Computed values

formula & symmetry & system & method & remark & result \\
\hline
MoSi2 & I4/mmm & interstitial Na & RPBE on r2SCAN geometries & not checked against measurements; may not be converged with the cell's size; it pushes an atom of Si off its site & solution energy (against bulk Na) 7.42 eV \\
TaSi$_2$ (tantalum disilicide) & #180 & Co$_{\mathrm{Si}}$, chemical-potential range limited by precipitation of the pure elements or by vacancies forming spontaneously, without other compounds as competing phases & RPBE on r2SCAN geometries & not checked against measurements & solution energy (Ta-rich, Co from bulk Co) 0.14 eV; solution energy (Si-rich, Co from bulk Co) 0.81 eV \\
added Be atom in a-Ti$_{42}$C$_{17}$N$_{41}$ & - & atom relaxed after insertion at the largest voids, unweighted mean over sites & RPBE on r2SCAN geometries & not checked against measurements; a learned potential made the glass & solution energy (against bulk Be) -0.41 eV \\
amorphous phase of ZrO$_2$ & - & one Kr atom, most favorable site in one cell, center to nearest glass atom 2.2 Å before insertion, shortest contact after insertion 2.64 Å for Kr–O & rev-vdW-DF2 on r2SCAN+rVV10 geometries & not checked against measurements; a learned potential made the glass & solution energy (from the free gas, negative if bound) 1.85 eV \\
H-free amorphous silicon oxycarbide with 9 at.% C (Si$_{42}$C$_{10}$O$_{64}$ model) & - & one Ar atom, most favorable site in one cell, center to nearest glass atom 3.45 Å before insertion, shortest contact after insertion 3.45 Å for Ar–O & PBE0-D3(BJ) on r2SCAN+rVV10 geometries & not checked against measurements; the glass is a bond-switching model & solution energy (from the free gas, negative if bound) -0.27 eV \\
WC (tungsten monocarbide) & #187 & Li$_{\mathrm{W}}$ & RPBE on r2SCAN geometries & not checked against measurements & solution energy (against bulk Li and bulk W) 4.04 eV \\
an extra In atom in amorphous Ta36Si14N50 & - & relaxed from the largest voids, mean over sites & PBEsol on r2SCAN geometries & not checked against measurements; a learned potential made the glass; the glass settled further at some sites & solution energy (against bulk In) 1.18 eV \\
NiSi (nickel monosilicide) & #62 & Mo$_{\mathrm{Ni}}$ & PBEsol on r2SCAN geometries & not checked against measurements & solution energy (against bulk Mo and bulk Ni) 1.62 eV \\
phosphosilicate glass (P/Si molar ratio 0.125, simulated as Si$_{32}$P$_4$O$_{74}$) & - & one H2O molecule, most favorable site in one cell, center to nearest glass atom 2.53 Å before insertion, shortest contact after insertion 1.72 Å for H–O & r2SCAN on r2SCAN+rVV10 geometries & not checked against measurements; the glass is a bond-switching model & solution energy (from the free gas, negative if bound) -0.48 eV \\
Mo$_3$Si (trimolybdenum silicide) & #223 & F trapped at a vacancy of Mo, F coordination: 3 Mo + 3 Si, incl. E$_f$(V_Mo) vs. elemental Mo, F source: HF, H$_2$ released & PBEsol on rescaled r2SCAN geometries & not checked against measurements & solution energy (without zero-point energy) 3.90 eV; solution energy (with zero-point energy from r2SCAN) 3.84 eV \\
amorphous GeS2 & - & one H2 molecule, at one cell's lowest site, centred 3.38 Å from the nearest atom of the undisturbed glass, closest contact H to S 3.24 Å & rev-vdW-DF2 on r2SCAN+rVV10 geometries & not checked against measurements; a learned potential made the glass & solution energy (from the free gas, negative if bound) -0.13 eV \\
V$_2$AlC (vanadium aluminium carbide) & #194 & Cu$_{\mathrm{V}}$ & optB86b-vdW on r2SCAN geometries & not checked against measurements & solution energy (against bulk Cu and bulk V) 2.54 eV \\
amorphous phase of SiO$_2$ & - & one Ne atom, most favorable site in one cell, center to nearest glass atom 2.87 Å before insertion, shortest contact after insertion 2.88 Å for Ne–O & rev-vdW-DF2 on r2SCAN+rVV10 geometries & not checked against measurements; a learned potential made the glass & solution energy (from the free gas, negative if bound) -0.08 eV \\
one Zn interstitial in organosilicate glass (SiCOH) with one CH3 per Si & - & q = 0, ensemble mean over amorphous models, lowest-energy site in each & PBEsol on r2SCAN geometries & not checked against measurements; the glass is a bond-switching model & solution energy (against bulk Zn) 1.51 eV; solution energy (against a free Zn atom) -0.07 eV \\
added Ru atom in a-Ni$_{50}$Zr$_{50}$ & - & atom relaxed after insertion at the largest voids, unweighted mean over sites & RPBE on r2SCAN geometries & not checked against measurements; a learned potential made the glass & solution energy (against bulk Ru) -0.34 eV \\
CuAl2 & I4/mcm & Ni on Cu's site, rich limits set by the pure elements or spontaneous vacancies, ignoring other compounds & optB86b-vdW on r2SCAN geometries & not checked against measurements & solution energy (Cu-rich, Ni from bulk Ni) -0.91 eV; solution energy (Al-rich, Ni from bulk Ni) -1.39 eV \\
an extra Mg atom in amorphous MgAl2O4 & - & charge +2, Fermi level at mid-gap, mean over cells' lowest sites & r2SCAN+rVV10 on r2SCAN geometries & not checked against measurements; a learned potential made the glass & solution energy (against bulk Mg) -1.96 eV; solution energy (against a free Mg atom) -3.77 eV \\
excess Rh atom in a SiC:H dielectric with 42% H & - & q = 0, ensemble mean over amorphous models, lowest-energy site in each & DD-PBE0 on r2SCAN geometries & not checked against measurements; the glass is a bond-switching model; charge or spin leaves the guest in some cells & solution energy (against a free Rh atom) -3.88 eV \\
added W atom in a-TiN & - & atom relaxed after insertion at the largest voids, unweighted mean over sites & r²SCAN & not checked against measurements; a learned potential made the glass; the glass settled further at some sites & solution energy (against bulk W) 1.56 eV \\
amorphous Si$_{40}$C$_{44}$H$_{60}$ (SiC:H, [H] = 42 at.%) & - & one HCl molecule, at the minimum-energy site of one simulation cell, centre 1.76 Å from the closest atom of the guest-free glass, closest contact H···H = 1.44 Å & r2SCAN on r2SCAN+rVV10 geometries & not checked against measurements; the glass is a bond-switching model; for the intact gas, which may also react with the glass & solution energy (from the free gas, negative if bound) 0.55 eV \\
W (wolfram) & #229 & H trapped at a vacancy, H neighboring 5 W, incl. vacancy formation, μ_H from H$_2$(g) & PBEsol on rescaled r2SCAN geometries & not checked against measurements & solution energy (without zero-point energy) 2.96 eV \\
amorphous Si$_{36}$N$_{22}$C$_{28}$H$_{54}$ (SiCN:H, [H] = 39 at.%) & - & one HCl molecule, at the minimum-energy site of one simulation cell, centre 2.79 Å from the closest atom of the guest-free glass, closest contact H···H = 1.54 Å & rev-vdW-DF2 on r2SCAN+rVV10 geometries & not checked against measurements; the glass is a bond-switching model; for the intact gas, which may also react with the glass & solution energy (from the free gas, negative if bound) -0.48 eV \\
Nb$_2$N (niobium subnitride) & #162 & Ni$_{\mathrm{N}}$, most stable of the symmetry-inequivalent sites, chemical-potential limits from the pure elements or the onset of spontaneous vacancies, other compounds neglected & r²SCAN & not checked against measurements & solution energy (Nb-rich, Ni from bulk Ni) 2.19 eV; solution energy (N-rich, Ni from bulk Ni) 5.35 eV \\
a-Si:H with C_H = 10 at.% (simulation cell: H$_{12}$Si$_{108}$) & - & one Ne atom, most favorable site in one cell, center to nearest glass atom 2.27 Å before insertion, shortest contact after insertion 2.35 Å for Ne–H & r2SCAN on r2SCAN+rVV10 geometries & not checked against measurements; a learned potential made the glass & solution energy (from the free gas, negative if bound) 0.03 eV \\